Task: estimate the hybrid DFT (HSE06) result for a neutral As vacancy (site 2 of 4) in Ga2AlAs2Sb (Pm) (24-atom cell) (remark: doubtful).
Answer: net spin magnetization integrated over the cell 0.250 Bohr magnetons and maximum local spin moment 0.021 Bohr magnetons

Q: What does r²SCAN+rVV10 give for Zn at the Ga position (ZnGa) (site 1 of 3) in InGa3TeS3 (P3m1) (site fraction 1/12) (remark: doubtful)?
A: The net spin magnetization integrated over the cell is 0.313 Bohr magnetons and the maximum local spin moment is 0.028 Bohr magnetons.

Q: What does DFT-PBEsol give for a neutral I-on-Cu antisite in a sheet of CuI (36-atom cell) (remark: doubtful: the moment doesn't fit the electron count, so bands are partly filled on this k-mesh)?
A: The net spin magnetization integrated over the cell is 0.718 Bohr magnetons and the maximum local spin moment is 0.275 Bohr magnetons.

Task: estimate the DFT-PBEsol result for Ge at the Te position (GeTe) in tellurium trioxide (R-3c) (site fraction 1/8).
Answer: net spin magnetization integrated over the cell 2 Bohr magnetons and maximum local spin moment 0.246 Bohr magnetons

Q: What does LAK give for a neutral B monovacancy (VB) in AlBN2 (P3m1) (36-atom host supercell)?
A: The net spin magnetization integrated over the cell is 3 Bohr magnetons and the maximum local spin moment is 0.539 Bohr magnetons.

Task: estimate the r²SCAN+D3(BJ)-ATM result for a neutral O monovacancy (VO) (4-fold site) in LiRuBi2O6 (P21/c) (40-atom host supercell) (remark: not the ground state).
Answer: net spin magnetization integrated over the cell 10 Bohr magnetons and maximum local spin moment 1.604 Bohr magnetons

Q: What does MVS give for Co substituting for Mg in ilmenite-type MgGeO3 (R-3) (25% Co)?
A: The net spin magnetization integrated over the cell is 2.998 Bohr magnetons and the maximum local spin moment is 2.717 Bohr magnetons.

Q: What does r²SCAN+rVV10 give for Pb at the Ag position (PbAg) in Cs2AgNbS4 (P-1) (site fraction 1/4)?
A: The net spin magnetization integrated over the cell is 1 Bohr magnetons and the maximum local spin moment is 0.244 Bohr magnetons.

Q: What does rSCAN give for a neutral Na-on-Mg antisite in NaMgIrH6 (F-43m) (36-atom cell)?
A: The net spin magnetization integrated over the cell is 1 Bohr magnetons and the maximum local spin moment is 0.111 Bohr magnetons.

Q: What does DFT (r2SCAN) give for Ge substituting for N in La5NO2S4 (P-1) (1 in 4)?
A: The net spin magnetization integrated over the cell is 1 Bohr magnetons and the maximum local spin moment is 0.372 Bohr magnetons.

Q: What does DFT-PBEsol give for a neutral Zn monovacancy (v_Zn) (next to 2 V and 10 Zn) in VZn7 (Fm-3m) (32-atom host supercell) (remark: doubtful: two programs disagree under PBEsol)?
A: The net spin magnetization integrated over the cell is 0.390 Bohr magnetons and the maximum local spin moment is 0.865 Bohr magnetons.

Task: estimate the DFT-PBEsol result for a neutral N monovacancy (VN) (next to 2 Al and 4 Sc) in Sc4AlN5 (I4/m) (30-atom host supercell) (remark: doubtful).
Answer: net spin magnetization integrated over the cell 0.143 Bohr magnetons and maximum local spin moment 0.008 Bohr magnetons